First-principles data

According to DFT-HSE06, Hf-site La (LaHf) in monoclinic HfO$_{2}$ (charge +2, spin 3/2, about C1 symmetry, nucleus: Hf with 7 O at 2.05 to 2.18 Å, 7.86 Å from the atom with the most spin) (remark: a lower, rearranged state exists; the isotropic part lacks core polarization) has a principal ¹⁷⁷Hf hyperfine value (smallest in size) of -8.04 MHz, a principal ¹⁷⁷Hf hyperfine value (middle in size) of -8.71 MHz and a principal ¹⁷⁷Hf hyperfine value (largest in size) of -8.87 MHz.